First-principles data

reaction Al(CH3)3* → Al(CH3)2* + CH3* on Rh(111) precovered with 1.3 hfac per nm², 1.57 nm² cell, hfac: hexafluoroacetylacetonate by harmonic transition-state theory on optB88-vdW//rev-vdW-DF2 (remark: the same calculation in rev-vdW-DF2 missed its lab check on clean surfaces' barriers; an adsorbed state may be short-lived; may be too fast, as any rise to the separated fragments isn't counted) → log10(k1/s⁻¹), forward step, T = 200 °C 11.8, log10(k1/s⁻¹), forward step, T = 300 °C 11.9, log10(k1/s⁻¹), forward step, T = 400 °C 12.0
reaction IrCp(CO)2* + H* → Ir(CO)2* + CpH* on Ir(111) by harmonic transition-state theory on RPBE//rev-vdW-DF2 (remark: an adsorbate's ring lies on the surface, and has nearly left its metal; the saddle is only one stage's, and another may be higher; a lower path, on which other bonds change too, may exist; DFT didn't follow the whole path) → log10 of the forward rate constant in s⁻¹ at 200 °C, per site at unit coverages 1.8, log10 of the forward rate constant in s⁻¹ at 300 °C, per site at unit coverages 3.9, log10 of the forward rate constant in s⁻¹ at 400 °C, per site at unit coverages 5.3